DFT results

Within r²SCAN, the B-Mg pair (BSi–MgSi) in alpha-quartz silicon(IV) oxide (charge 0, C1 symmetry) is found to have an average distance between the defect B atom and 3 neighboring O atoms of 1.366 angstrom, an oxygen–oxygen bond distance in the defect centre of 1.342 angstrom and a total spin magnetic moment of 1 μ_B.